Simulation summary

According to r²SCAN ΔSCF, a F<sub>Te</sub> center in zinc blende cadmium telluride (charge -1, atom: Cd with 1 Cd at 2.78 Å, 3 Te at 2.98 to 3.19 Å and 1 F at 3.16 Å, 2.1 Å from the defect) (remark: such values missed their lab check, which had only other elements) has a change in cadmium 3d binding energy from its perfect-crystal value of -0.62 eV, a Cd 3d BE shift due to initial-state effects, relative to the perfect lattice of -0.59 eV and a final-state relaxation contribution to the Cd 3d BE shift from the perfect-lattice value of -0.03 eV.